Calculations on CsCrGe2Br8 (space group P-3) with r²SCAN+U+rVV10 yield a formation energy of -0.95 eV/atom.
With r2SCAN, we obtain for YRhGa2 (space group Cmcm) a formation energy of -0.85 eV/atom.